DFT results

crystal & space group & functional & result \\
\hline
triclinic CdGaAlSSe$_3$ & P1, triclinic & GGA-PBEsol & G$_{VRH}$ 20.51 GPa; Young's modulus E in the Hill approximation 51.97 GPa; Poisson's ratio from the Hill-averaged bulk and shear moduli 0.267; aggregate compressional wave velocity V$_P$ 3.736 km/s; polycrystalline shear wave velocity 2.106 km/s \\
tetragonal KLiWO$_4$ (lithium potassium tungstate) & I-4, tetragonal & PET-OMat-S (machine-learned potential) & G$_{VRH}$ 13.33 GPa; Young's modulus E in the Hill approximation 32.60 GPa; C11 47.50 GPa; C12 12.98 GPa; C13 12.99 GPa; C33 19.64 GPa \\
AgGaO2 & C2/m & PET-OMAD-S (machine-learned potential) & G$_{VRH}$ 45.80 GPa; Young's modulus E in the Hill approximation 124.5 GPa; highest phonon frequency at q = 0 for the cell used in the calculation 639.8 cm⁻¹; Poisson's ratio from the Hill-averaged bulk and shear moduli 0.359; aggregate compressional wave velocity V$_P$ 5.348 km/s; polycrystalline shear wave velocity 2.506 km/s \\
tetragonal Zr$_2$N$_2$O & I4/mmm, tetragonal & GGA-PBEsol & G$_{VRH}$ 38.80 GPa; Young's modulus E in the Hill approximation 107.5 GPa; C11 189.7 GPa; C12 131.8 GPa; C13 127.6 GPa \\
monoclinic Y$_6$In$_2$GaP$_3$ & C2/m, monoclinic & PET-OMat-S (machine-learned potential) & G$_{VRH}$ 34.37 GPa; Young's modulus E in the Hill approximation 86.34 GPa; highest phonon frequency at q = 0 for the cell used in the calculation 304.0 cm⁻¹; energy of mixing ΔE$_{mix}$ (reference states: Y$_2$InP and Y$_2$GaP, both in space group R-3m) 10.70 meV per atom; Poisson's ratio from the Hill-averaged bulk and shear moduli 0.256; aggregate compressional wave velocity V$_P$ 4.586 km/s \\
tetragonal AgCu$_5$ & P4/mmm, tetragonal & EAM (force field) & G$_{VRH}$ 28.56 GPa; Young's modulus E in the Hill approximation 78.79 GPa; C11 139.9 GPa; C12 69.49 GPa; C13 113.8 GPa; C33 164.6 GPa \\
tetragonal W$_2$TiB$_2$ & P4/mbm, tetragonal & SevenNet-0 (machine-learned potential) & G$_{VRH}$ 79.99 GPa; Young's modulus E in the Hill approximation 218.0 GPa; C11 375.6 GPa; C12 226.6 GPa; C13 208.3 GPa; C33 343.8 GPa \\
rhombohedral CsTl$_2$BiF$_6$ & R3, rhombohedral & PET-MAD-S 1.6 (machine-learned potential) & G$_{VRH}$ 3.62 GPa; Young's modulus E in the Hill approximation 10.28 GPa; C11 36.87 GPa; C12 31.59 GPa; C13 12.93 GPa; C33 20.80 GPa \\